Compound, Case, Method, Remark, Lower bound on log10(r_uptake on Cu(111) / r_uptake on SiOCH) at 250 °C, Lower bound on log10(r_uptake on Cu(111) / r_uptake on SiOCH) at 350 °C, Upper limit of the log10 uptake-rate ratio Cu(111)/SiOCH at 250 °C, Upper limit of the log10 uptake-rate ratio Cu(111)/SiOCH at 350 °C
pristine Cu(111) against a methylated amorphous SiO₂ model of SiOCH bearing 2.8 Si-CH₃ and 1.4 OH groups per nm², "initial uptake of RuO4 after the inhibitor (dimethylamino)trimethylsilane (100 Pa; a full layer wherever it stays), precursor at 10 Pa", transition-state theory on rev-vdW-DF2//r2SCAN+rVV10 (no better than guessing on published processes), "this method missed its lab check on sticking probabilities; first steps on ideal surfaces, not a film's selectivity; one patch of a glass that a learned potential made; the limits are for a further step that takes 1 s or no time; the slab may have a lower form; this approach missed its lab check on selectivity; uptake on Cu(111) may be too high; uptake on SiOCH is rough", 11.5, 10.3, 12.7, 13.3